{"compound": "Na4NdHo3Te8", "space_group": "R-3m", "method": "r2SCAN+rVV10 shifted to the HSE06 gap", "refractive index at 589 nm (across c)": 3.09, "refractive index at 589 nm (along c)": 2.76}
{"compound": "chalcopyrite BeGeAs2", "method": "DFT (r2SCAN)", "quadrupole coupling size (Ge) [MHz]": 1.53, "highest NQR line (Ge) [MHz]": 0.255, "field gradient Vzz (As) [×10²¹ V/m²]": -21.3, "field gradient's asymmetry (As)": 0.62, "quadrupole coupling size (As) [MHz]": 160, "highest NQR line (As) [MHz]": 85.2}
{"compound": "NbFeIrPt", "space_group": "I-4m2", "method": "DFT (r2SCAN)", "unscreened plasma energy of free electrons [eV]": 5.32, "sunlight absorbed by an opaque piece [%]": 43, "daylight through a 10 nm film [%]": 14, "width of hyperbolic range [eV]": 0.00, "mean interband ε2 from 800 to 2500 nm": 24}
{"compound": "LaCuBi2", "space_group": "P4/nmm", "method": "r2SCAN+rVV10", "nearest neighbours (Cu–Bi) [Å]": 2.74, "nearest neighbours (Bi–Bi) [Å]": 3.23, "nearest neighbours (La–Cu) [Å]": 3.32}